Crystal, Space group, Case, Functional, Remark, Result
α-molybdenum trioxide, -, "Cu_i, Δμ_i = 0 for all elements, relative to the elemental phases", rev-vdW-DF2 with HSE06 band edges, a lower state may be missing; not checked against measurements, formation energy with Fermi level in mid gap -0.26 eV; most stable charge with Fermi level in mid gap 1 e
B-niobium pentoxide, No. 15, "Sr_Nb, Δμ_i = 0 for all elements, relative to the elemental phases", rev-vdW-DF2 with HSE06 band edges, not checked against measurements, formation energy with Fermi level in mid gap 4.58 eV; most stable charge with Fermi level in mid gap -3 e
YAl3N4, No. 8, "Sr_Al, ordered-alloy cell, site 2a, N coordination number 4, mean distance to these N atoms 1.96 Å, with elemental reference states as the atomic chemical potentials", rev-vdW-DF2 with HSE06 band edges, a lower state may be missing; not converged with the cell's size; not checked against measurements, formation energy with Fermi level in mid gap 2.08 eV; most stable charge with Fermi level in mid gap -1 e
Al7BN8, No. 8, "Fe_i, ordered alloy, elemental reference states for all atomic chemical potentials", HSE06, a lower state may be missing; a hybrid suits this metal reservoir poorly; not checked against measurements, formation energy with Fermi level in mid gap 2.68 eV; most stable charge with Fermi level in mid gap 1 e; formation energy with Fermi level at valence band top (charge +3) -2.48 eV; formation energy with Fermi level at valence band top (charge +2) -1.57 eV; formation energy with Fermi level at valence band top (charge +1) 0.16 eV; formation energy with Fermi level at valence band top (charge 0) 3.15 eV
cristobalite-like germanium diselenide, No. 122, "Sr_Ge, Δμ_i = 0 for all elements, relative to the elemental phases", HSE06, not checked against measurements, formation energy with Fermi level in mid gap -1.22 eV; most stable charge with Fermi level in mid gap 0.00 e; formation energy with Fermi level at valence band top (charge +2) -2.19 eV; formation energy with Fermi level at valence band top (charge 0) -1.22 eV; formation energy with Fermi level at valence band top (charge -2) 1.63 eV
GaAl3P4, No. 215, "K_Al, ordered alloy, elemental reference states for all atomic chemical potentials", r2SCAN with HSE06 band edges + a polaron self-interaction correction, not converged with the cell's size; not checked against measurements, formation energy with Fermi level in mid gap 4.69 eV; most stable charge with Fermi level in mid gap -1 e
2H-molybdenum ditelluride, No. 194, "B_Mo, Δμ_i = 0 for all elements, relative to the elemental phases", r2SCAN+rVV10 with HSE06 band edges, not checked against measurements, formation energy with Fermi level in mid gap 4.02 eV; most stable charge with Fermi level in mid gap 0.00 e
inverse spinel zinc orthostannate, No. 91, "Na_Zn, Wyckoff 4a site with 6 O neighbours, mean distance 2.12 Å, chemical potentials set to the elemental phases", r2SCAN with HSE06 band edges, not checked against measurements, formation energy with Fermi level in mid gap 1.14 eV; most stable charge with Fermi level in mid gap -1 e
BiSbTe3, No. 10, "O_Te, ordered alloy, Wyckoff 2n, coordinated by 1 Sb and 2 Bi at an average 3.04 Å, chemical potentials set to the elemental phases (all Δμ = 0)", HSE06, an unsure finite-size correction; a lower state may be missing; not checked against measurements, formation energy with Fermi level in mid gap -0.54 eV; most stable charge with Fermi level in mid gap 0.00 e; formation energy with Fermi level at valence band top (charge 0) -0.54 eV
tetragonal PTO, No. 99, "cerium-for-lead substitution, with the pure elements as reservoirs", rev-vdW-DF2 with HSE06 band edges, not checked against measurements, formation energy with Fermi level in mid gap -5.29 eV; most stable charge with Fermi level in mid gap 1 e
GeAsSe, No. 52, "Bi_Se, Δμ_i = 0 for all elements, relative to the elemental phases", HSE06, not checked against measurements, formation energy with Fermi level in mid gap 1.66 eV; most stable charge with Fermi level in mid gap 0.00 e; formation energy with Fermi level at valence band top (charge +1) 0.86 eV; formation energy with Fermi level at valence band top (charge 0) 1.66 eV; formation energy with Fermi level at valence band top (charge -1) 3.19 eV
AlSb (aluminum antimonide), -, "Sc_Al, Δμ_i = 0 for all elements, relative to the elemental phases", rev-vdW-DF2 with HSE06 band edges, not checked against measurements, formation energy with Fermi level in mid gap -0.04 eV; most stable charge with Fermi level in mid gap 0.00 e
GaAl7N8, No. 8, "Sr_Ga, ordered alloy, elemental reference states for all atomic chemical potentials", HSE06, a lower state may be missing; not checked against measurements, formation energy with Fermi level in mid gap 3.27 eV; most stable charge with Fermi level in mid gap -1 e; formation energy with Fermi level at valence band top (charge +2) 3.74 eV; formation energy with Fermi level at valence band top (charge +1) 3.91 eV; formation energy with Fermi level at valence band top (charge 0) 4.53 eV; formation energy with Fermi level at valence band top (charge -1) 5.88 eV
tetragonal BaTiO3, P4mm, "Br on O's site, on the 1b site with 2 Ti neighbours at a mean 2.05 Å, with the pure elements as reservoirs", rev-vdW-DF2 with HSE06 band edges, the perfect host is probably unstable at 0 K; not checked against measurements, formation energy with Fermi level in mid gap 3.96 eV; most stable charge with Fermi level in mid gap 1 e
rhombohedral antimony telluride, -, "Pt_i, Δμ_i = 0 for all elements, relative to the elemental phases", r2SCAN+rVV10 with HSE06 band edges, an unsure finite-size correction; a lower state may be missing; not checked against measurements, formation energy with Fermi level in mid gap 0.58 eV; most stable charge with Fermi level in mid gap 0.00 e
Bi3SbTe6, No. 166, "H_i, ordered alloy, elemental reference states for all atomic chemical potentials", HSE06, a lower state may be missing; not checked against measurements, formation energy with Fermi level in mid gap 0.81 eV; most stable charge with Fermi level in mid gap 1 e; formation energy with Fermi level at valence band top (charge +1) 0.45 eV; formation energy with Fermi level at valence band top (charge -1) 1.41 eV
Ga3AlP4, No. 215, "Pd_Ga, ordered alloy, elemental reference states for all atomic chemical potentials", r2SCAN with HSE06 band edges, not checked against measurements, formation energy with Fermi level in mid gap 2.22 eV; most stable charge with Fermi level in mid gap -1 e
In3AlAs4, No. 215, "Pd_i, ordered alloy, elemental reference states for all atomic chemical potentials", rev-vdW-DF2 with HSE06 band edges, a lower state may be missing; not checked against measurements, formation energy with Fermi level in mid gap 0.86 eV; most stable charge with Fermi level in mid gap 0.00 e
orthorhombic antimony trisulfide, -, "Ag_i, Δμ_i = 0 for all elements, relative to the elemental phases", rev-vdW-DF2 with HSE06 band edges, a lower state may be missing; not checked against measurements, formation energy with Fermi level in mid gap 0.66 eV; most stable charge with Fermi level in mid gap 1 e
luzonite Ga3AlAs4, P-43m, "I on As's site, an ordered alloy, with the pure elements as reservoirs", r2SCAN with HSE06 band edges, not checked against measurements, formation energy with Fermi level in mid gap 1.93 eV; most stable charge with Fermi level in mid gap 2 e
B-tantalum pentoxide, -, "Fe_Ta, Δμ_i = 0 for all elements, relative to the elemental phases", r2SCAN with HSE06 band edges, not checked against measurements, formation energy with Fermi level in mid gap 6.74 eV; most stable charge with Fermi level in mid gap -2 e
cadmoselite (cadmium selenide), -, "Be_Cd, Δμ_i = 0 for all elements, relative to the elemental phases", r2SCAN+rVV10 with HSE06 band edges, not checked against measurements, formation energy with Fermi level in mid gap -0.01 eV; most stable charge with Fermi level in mid gap 0.00 e
MgZn3Se4, No. 215, "Ba_Zn, ordered alloy, elemental reference states for all atomic chemical potentials", r2SCAN with HSE06 band edges, not converged with the cell's size; not checked against measurements, formation energy with Fermi level in mid gap -1.10 eV; most stable charge with Fermi level in mid gap 0.00 e
Mg3CdTe4, No. 215, "Ru_Mg, ordered alloy, elemental reference states for all atomic chemical potentials", HSE06, a hybrid suits this metal reservoir poorly; not checked against measurements, formation energy with Fermi level in mid gap 3.44 eV; most stable charge with Fermi level in mid gap 0.00 e; formation energy with Fermi level at valence band top (charge +2) 2.44 eV; formation energy with Fermi level at valence band top (charge +1) 2.75 eV; formation energy with Fermi level at valence band top (charge 0) 3.44 eV; formation energy with Fermi level at valence band top (charge -1) 5.16 eV
ordered In0.25Al0.75P, No. 215, "erbium-for-indium substitution, an ordered alloy, with the pure elements as reservoirs", HSE06, the guest's 4f shell is frozen; not checked against measurements, formation energy with Fermi level in mid gap -0.93 eV; most stable charge with Fermi level in mid gap 0.00 e; formation energy with Fermi level at valence band top (charge 0) -0.93 eV
InSb (indium antimonide), -, "Ag_In, Δμ_i = 0 for all elements, relative to the elemental phases", r2SCAN+rVV10 with HSE06 band edges, an unsure finite-size correction; not checked against measurements, formation energy with Fermi level in mid gap 1.90 eV; most stable charge with Fermi level in mid gap -1 e
zinc-blende ZnSe, F-43m, "Bi on Zn's site, with the pure elements as reservoirs", r2SCAN with HSE06 band edges, not converged with the cell's size; not checked against measurements, formation energy with Fermi level in mid gap 2.31 eV; most stable charge with Fermi level in mid gap 1 e
InAlP2, P-4m2, "Mg on In's site, with the pure elements as reservoirs", r2SCAN with HSE06 band edges, not checked against measurements, formation energy with Fermi level in mid gap -0.35 eV; most stable charge with Fermi level in mid gap -1 e
cubic boron arsenide, -, "Pd_B, Δμ_i = 0 for all elements, relative to the elemental phases", rev-vdW-DF2 with HSE06 band edges, not checked against measurements, formation energy with Fermi level in mid gap 2.87 eV; most stable charge with Fermi level in mid gap 0.00 e
Aurivillius-phase strontium bismuth tantalate, No. 36, "Er_Sr, Δμ_i = 0 for all elements, relative to the elemental phases", HSE06, the guest's 4f shell is frozen; not checked against measurements, formation energy with Fermi level in mid gap -2.05 eV; most stable charge with Fermi level in mid gap 1 e; formation energy with Fermi level at valence band top (charge +1) -3.93 eV
Zn4SeS3, P-43m, "interstitial Cr, an ordered alloy, with the pure elements as reservoirs", rev-vdW-DF2 with HSE06 band edges, a lower state may be missing; not checked against measurements, formation energy with Fermi level in mid gap 2.41 eV; most stable charge with Fermi level in mid gap 1 e
Al4Sb3As, No. 215, "Fe_i, ordered alloy, elemental reference states for all atomic chemical potentials", HSE06, a lower state may be missing; a hybrid suits this metal reservoir poorly; not checked against measurements, formation energy with Fermi level in mid gap 1.15 eV; most stable charge with Fermi level in mid gap 1 e; formation energy with Fermi level at valence band top (charge +1) 0.44 eV; formation energy with Fermi level at valence band top (charge 0) 1.82 eV